{"formula": "BaNi4O8", "sg": "R-3m", "case": "(01-12) surface, ending in 2 O over BaNi2, from the bulk band edges", "xc": "DFT (r2SCAN)", "conduction band minimum below the vacuum level [eV]": 4.11}
{"formula": "BaSrCa₂S₄", "sg": "Imma, no. 74", "case": "(001)-oriented surface, terminated by S over SrCa, from the bulk band edges", "xc": "r2SCAN+rVV10", "conduction band minimum below the vacuum level [eV]": 2.54}